Simulation summary

When the reaction O-H* + Hf(NMe2)4 → O-Hf(NMe2)3* + HNMe2 (Hf(NMe2)4 = tetrakis(dimethylamido)hafnium) on OH-covered m-HfO₂(1̄11) (terminal hydroxyls: 2.3 nm⁻², bridging hydroxyls: 2.3 nm⁻²) (at a gas pressure of 10 Pa, in a 1.31 nm² simulation cell) is calculated with transition-state theory on HSE06-D3(BJ)//r²SCAN+rVV10 (remark: r2SCAN+rVV10 missed its lab check on sticking probabilities), the base-10 logarithm of the per-site net rate in s⁻¹ at 150 °C, assuming no competing reactions is 4.1, the base-10 logarithm of the per-site net rate in s⁻¹ at 250 °C, assuming no competing reactions is 4.1, the base-10 logarithm of the per-site net rate in s⁻¹ at 350 °C, assuming no competing reactions is 4.0 and the base-10 logarithm of the per-site net rate in s⁻¹ at 450 °C, assuming no competing reactions is 4.0.
We ran r²SCAN+rVV10 on antipolar Pbca HfO₂ doped with 6.25 cat.% Ce that successively fills adjacent cation planes perpendicular to the b axis of the polar phase (Hf₃₀Ce₂O₆₄ cell at its equilibrium lattice parameters) and found that its Q_Bader(Ce), mean is 2.42 e, its Q_Bader(Hf), mean is 2.73 e and its Q_Bader(O), mean is -1.36 e.
We ran ωB97M(2)//PBE0-D3(BJ) on the gas-phase reaction SiF3(OH) → SiF2(OH) + F and found that its bond dissociation enthalpy at 298 K is 677.7 kJ mol⁻¹.
We ran RPBE on P replacing Ni at the (110) twin boundary in NiSi with the MnP structure (A = 0.68 nm² per solute) (remark: not checked against measurements; the fracture surfaces are metastable) and found that its free-surface minus interface segregation energy per solute atom (Rice-Wang, negative = embrittling), with the most stable site on either fracture surface is -2.65 eV.
We ran HISS on the F dopant at the O site of amorphous In-Zn-O with cation ratio In:Zn = 1:1 (on the O site with neighbors Zn (1.93 Å), Zn (1.95 Å), In (2.05 Å) and Zn (2.18 Å) in the pristine host) (remark: a learned potential made the glass; not checked against measurements; one site in one model; includes a lasting rearrangement of the glass) and found that its transition level (+/-) below E_c is -2.15 eV.
When the fcc Rh(111) / Si-terminated fluorite CoSi2(111) junction (stacking from bottom to top, 13:7 coincidence cell, strain ≤ 1.3%, close-packed rows rotated by 5° from one crystal to the next) is calculated with r²SCAN (remark: this method missed its lab check; an idealized interface; it has moments that may be an artifact), the interfacial work of adhesion, CoSi₂ overlayer on Rh is 4.02 J m⁻².
We ran HSE on O-deficient site (V_O) with added H close to the a-Al₂O₃/a-InGaZnO₄ interface (a-InGaZnO₄ side of interface 1, d = 0.2 Å) (remark: one site in one model; one charge is only metastable; the passivant doesn't stay bonded at the defect; its depth differs with its charge; this method missed its lab check) and found that its +3/+2 trap level above the valence band edge of amorphous InGaZnO₄ is 3.93 eV.
We ran DD-PBE0 on HSE06 geometries on interstitial H next to interstitial H in HfZrO4 (space group Pc) (polar orthorhombic phase, Hf and Zr in alternate (001) planes, charge -1, spin 1/2, about C1 symmetry, nucleus: Zr with 7 O at 2.06 to 2.33 Å and 1 H at 2.22 Å, 3.71 Å from the atom with the most spin) (remark: not checked against measurements; this charge is never the stable one) and found that its e²qQ/h (⁹¹Zr) is -19.4 MHz.
We ran rev-vdW-DF2 on the Cl-transfer step from adsorbed SiClCH₃ to the Cu(111) surface, SiClCH₃* → SiCH₃* + Cl* (remark: not checked against measurements) and found that its reaction energy for separately adsorbed reactants and products is -0.04 eV.
When the elementary reaction SiI₄* → SiI₃* + I* on Si-terminated MoSi₂(112) (tetragonal phase) at a preadsorbed Si coverage of 7.3 nm⁻² (surface cell area 1.24 nm²) is calculated with harmonic transition-state theory on r²SCAN+rVV10//rev-vdW-DF2 (remark: the same calculation in rev-vdW-DF2 missed its lab check on clean surfaces' barriers; the search may have missed a lower arrangement of the layer), the base-10 logarithm of the forward reaction rate constant in s⁻¹ at 200 °C is 7.2, the base-10 logarithm of the forward reaction rate constant in s⁻¹ at 300 °C is 8.2, the base-10 logarithm of the forward reaction rate constant in s⁻¹ at 400 °C is 8.9 and the log10 of the reactive sticking coefficient at 300 °C is -1.8.
We ran transition-state theory on HSE06-D3(BJ)//r²SCAN+rVV10 on the reaction O-H* + MoCl5 → O-MoCl4* + HCl at a full inhibitor layer of hexafluoroacetylacetone (enol) (bound by Hhfac + OH* → C5HO2F6* + H2O; 2.7 per nm²) on amorphous Al₂O₃ surface with an OH density of 7.2 nm⁻² (at a gas pressure of 10 Pa, in a 1.11 nm² simulation cell) (remark: not checked against measurements; one patch of a glass that a learned potential made; the slab has a lower form; with estimated vibrations) and found that its base-10 logarithm of the per-site net rate in s⁻¹ at 250 °C, assuming no competing reactions is -22.0, its base-10 logarithm of the per-site net rate in s⁻¹ at 400 °C, assuming no competing reactions is -17.7 and its base-10 logarithm of the per-site net rate in s⁻¹ at 550 °C, assuming no competing reactions is -14.9.
When the C₂F₅ + H⁺ dissociation channel of isolated C₂HF₅⁺ (parent molecule: pentafluoroethane) is calculated with ωB97M-V//ωB97X-D3(BJ) (remark: not checked against measurements), the ΔE of dissociation at 0 K is 5.94 eV.
When an O atom (bonded to 2 Si at 1.63 to 1.65 Å with an angle of 147°; 1.6 Å from the defect's centre; 0.1 Å into the Si from the Si/SiO2 interface at the channel's upper face) at a Si dangling bond (backed by two Si and one O) (charge 0; spin moment 1 μB; 0.6 Å into the Si from the Si/SiO2 interface at the channel's upper face) in a stack of HfO₂/SiO₂/Si(001) stack with Al doping in the dielectric is calculated with r²SCAN ΔSCF on HSE06 geometries (remark: atoms' shifts narrowly missed their lab check; one small model of the interface; the mean of any spin-split line), the defect-induced shift in the O 1s binding energy of the same atom is -0.08 eV.
We ran CCSD(T)//PBE0-D3(BJ) on the gas-phase reaction GeCl4(PMe3) → GeCl4 + PMe3 (remark: not checked against measurements) and found that its bond dissociation enthalpy at 298 K is 25.1 kJ mol⁻¹.
We ran PBEsol on r²SCAN+rVV10 geometries on the Pt(111)/wz-Al₀.₆₇Sc₀.₃₃N(0001)/Pt(111) heterostructure under short-circuit conditions (8 cation planes thick, ordered alloy with zigzag chains of the rarer cation, fcc Pt strained to fit the film, abrupt single-domain model, with 1/3 N removed and 1/3 O added for each outermost cation at its top interface, polarized toward the top interface) (remark: not checked against measurements) and found that its through-thickness electric field in the film (positive along P, negative against it) is -1.6 MV/cm.
We ran PBE0-D3(BJ) on the gas-phase reaction cod → cyclo[CH2CHCHCH2CHCHCHCH] + H2 (cod: 1,5-cyclooctadiene) (remark: not checked against measurements) and found that its ΔH_r(T = 298 K) is 119.7 kJ mol⁻¹ and its entropy change of the reaction at 298 K and 1 bar is 123 J/(mol K).
We ran rev-vdW-DF2 on Mo/N-terminated β-Mo₂N(001) with adsorbed Mo(NH₂)(HF)F₂ (remark: some starts fell apart, so it may be short-lived) and found that its sum of net atomic Bader charges over the adsorbate is -0.89 e, its Δφ on adsorption at 1.08 nm² per adsorbate is -0.16 eV and its harmonic ν_max of the adsorbate is 3446 cm-1.
When the gas-phase dissociative ionization e⁻ + InMe2(SiH3) → InMe2⁺ + SiH3 + 2 e⁻ is calculated with PBE0-D3(BJ)//ωB97X-D3(BJ) (remark: not checked against measurements), the thermochemical threshold at 0 K is 8.41 eV.
We ran ωB97M-V//PBE0-D3(BJ) on the gas-phase reaction Si(OiPr)4 → SiH(OiPr)3 + Me2CO (remark: not checked against measurements) and found that its enthalpy of activation at 298 K (one step) is 292.3 kJ mol⁻¹, its one-step Gibbs energy of the transition state relative to the reactants at 298 K and 1 bar is 294 kJ mol⁻¹, its one-step Gibbs energy of the transition state relative to the reactants at 500 K and 1 bar is 294 kJ mol⁻¹ and its one-step Gibbs energy of the transition state relative to the reactants at 700 K and 1 bar is 293 kJ mol⁻¹.
We ran GGA-PBEsol on layered hexagonal (held flat) AlN with Be on 4.17% of the cation sites and O on 4.17% of the anion sites (stress-free, one quasi-random Al46Be2N46O2 cell) (remark: not checked against measurements) and found that its energy referenced to the wurtzite polymorph is 189.6 meV per formula unit.
When an ordered monolayer of the phosphonic acid C11H25O4P (R-PO(OH)2 → RPO3H* + ½ H2, R = 11-hydroxyundecyl) on clean W(110) (3.54 molecules/nm², 1 per cell) is calculated with rev-vdW-DF2 (remark: this kind of calculation missed its lab check), the d_SAM (top uncoated-surface atom to top adsorbate atom, excl. H) is 12.6 angstrom.
We ran ωB97M-V//ωB97X-D3(BJ) on gas-phase ligand exchange between MoOF₄ and AlCl₃ to form MoOClF₃ and AlCl₂F (remark: not checked against measurements) and found that its ΔH_r(T = 298 K) is -1.8 kJ mol⁻¹, its Gibbs free energy of the products relative to the reactants at 100 °C and 1 bar is -9.3 kJ mol⁻¹, its Gibbs free energy of the products relative to the reactants at 200 °C and 1 bar is -11.3 kJ mol⁻¹, its Gibbs free energy of the products relative to the reactants at 300 °C and 1 bar is -13.3 kJ mol⁻¹ and its Gibbs free energy of the products relative to the reactants at 400 °C and 1 bar is -15.3 kJ mol⁻¹.
When a Zn atom (neighbours O at 1.87 and 1.89 Å; nearest metal Zn at 2.64 Å; 1.74 Å from the defect) with the most spin in its sphere at an O vacancy (charge +1; the missing O was bonded to 4 Zn; nearest metals Zn at 1.7 Å, Zn at 1.9 Å, Zn at 2.1 Å, Zn at 2.5 Å and Zn at 3.4 Å) in amorphous Ga-Zn oxide (Ga:Zn = 1:5) is calculated with HSE06 on r²SCAN geometries (remark: not checked against measurements; a learned potential made the glass; the isotropic part lacks core polarization; this form is never the stable one in HSE06), the A_iso(⁶⁷Zn) is 234 MHz, the principal ⁶⁷Zn hyperfine coupling constant of smallest magnitude is 222 MHz, the principal value of A(⁶⁷Zn) with the second-largest magnitude is 227 MHz and the largest-magnitude ⁶⁷Zn A-tensor principal component is 254 MHz.
We ran r²SCAN on an In atom (neighbours O at 2.07, 2.13, 2.21 and 2.22 Å; nearest metal Zn at 3.24 Å; 2.04 Å from the defect) with the most spin in its sphere at an O vacancy (charge +1; the missing O was bonded to 4 In; nearest metals In at 2.0 Å, In at 2.3 Å, In at 2.4 Å, In at 2.8 Å and Zn at 3.7 Å) in a-InZnO (In:Zn = 2:1) (remark: a learned potential made the glass; the structure isn't a minimum in HSE06; it may ionize in a larger cell; this form is never the stable one in HSE06) and found that its s-projected atomic spin population (PAW sphere) is 0.126 electrons, its α minus β p-electron population in the atom's PAW sphere is 0.093 electrons and its d-projected spin population within the atomic PAW sphere is 0.001 electrons.